Computed values

r2SCAN+rVV10 predicts that SiH$_3$Cl adsorbate on a substrate-free MoS$_2$ monolayer (molecular adsorbate, areal density 0.72 nm⁻²) has a deformation energy of the surface of 0.00 eV, an E(adsorbate in adsorbed geometry) − E(relaxed free adsorbate) of 0.00 eV, an adsorbate-slab interaction energy, excluding deformation energies of -0.26 eV, a nonlocal dispersion contribution to the adsorption energy of -0.19 eV, an adsorption ΔZPE of 0.02 eV and a largest harmonic wavenumber of the adsorbed species of 2250 cm-1.
optB88-vdW//rev-vdW-DF2 predicts that AlClF$_2$(a) → AlClF(a) + F(a) on NiAl(110)-Al/Ni (remark: this method puts whole depositions too far uphill) has an energy of reaction with all species adsorbed separately of 0.69 eV.
r2SCAN-D4//ωB97X-D3(BJ) gives the reaction InBr$_3$(CO)(g) + e⁻ → InBr$_2$(CO)⁺(g) + Br(g) + 2e⁻ (remark: not checked against measurements) a 0 K thermochemical threshold energy of 10.79 eV.
transition-state theory on rev-vdW-DF2//r2SCAN+rVV10 predicts that the reaction [C4H9O3P]H* + HfCl4 → [C4H9O3P]HfCl3* + HCl at a full inhibitor layer of butylphosphonic acid (bound by BuPO3H2 + OH* → PC4H10O3* + H2O; 4.7 per nm²) on a-Ta$_2$O$_5$ (4.7 OH/nm²) (1.27 nm² slab cell, gas phase at 10 Pa) (remark: not checked against measurements; one patch of a glass that a learned potential made; the slab has a lower form; with estimated vibrations) has a log10 of net reaction events per site per second at 150 °C, disregarding competing reactions of -9.4, a log10 of net reaction events per site per second at 250 °C, disregarding competing reactions of -7.8 and a log10 of net reaction events per site per second at 350 °C, disregarding competing reactions of -6.7.
transition-state theory on HSE06-D3(BJ)//r2SCAN+rVV10 with a ωB97M-V cluster correction gives the reaction N-H* + Si2Cl6 → N-Si(SiCl3)Cl2* + HCl (first ligand exchange; SiCl3 = trichlorosilyl) on NH$_2$- and H-passivated Si(100)-2×1 with one of each per dimer, lined up on opposite sides of the dimer row (1.18 nm² surface cell) (remark: r2SCAN+rVV10 missed its lab check on barriers; the products lie above the transition state) a base-10 logarithm of the forward reaction rate constant (s⁻¹) from the adsorbed complex at 300 °C of 10.3 and a base-10 logarithm of the forward reaction rate constant (s⁻¹) from the adsorbed complex at 400 °C of 10.6.
rev-vdW-DF2//r2SCAN+rVV10 gives the reaction MoCl5 → MoCl4* + Cl* at a full inhibitor layer of (dimethylamino)dimethyl(octyl)silane (bound by SiMe2(nOct)(NMe2) → SiC11H26N* + CH3*; 1.3 per nm²), less one molecule per cell, on bare W(110) (1.48 nm² cell) (remark: not checked against measurements; from a constrained structure, not a true saddle; other bonds change too; the inhibitors move aside, over an unknown barrier) a transition-state energy referenced to the reactants at infinite separation of -5.85 eV, an activation energy from the adsorbed state of 0.49 eV and a shift of the transition-state energy by the inhibitor, inhibited less uninhibited surface, each at its best site of 0.29 eV.
r²SCAN predicts that off-center O on Ru's site in Ru2Al3 (space group I4/mmm) (remark: not checked against measurements) has a formation energy above that of the most favorable O site, at the Ru-rich extreme where the formation energy of a native defect falls to zero of 0.54 eV, a formation energy above that of the most favorable O site, at the Al-rich extreme where the formation energy of a native defect falls to zero of 0.00 eV and a defect formation energy relative to the lowest-energy O site, with chemical potentials halfway between their extremes of 0.00 eV.
r2SCAN+rVV10 predicts that an N atom (bonded to 2 C and Hf, and to Mo of the surface; one of 3 alike) of intact adsorbed HfCp(NMe2)3 on adsorbate-free Mo(110) (adsorbed at an areal density of 0.89/nm²) has a shortest N-C bond distance of 1.46 Å, a longest N–C bond of 1.47 Å, a bond length d(N-Hf) of 2.21 Å, a nitrogen–molybdenum bond distance to the surface of 2.29 Å and a height above the topmost non-hydrogen atom of the adsorbate-free surface of 2.4 Å.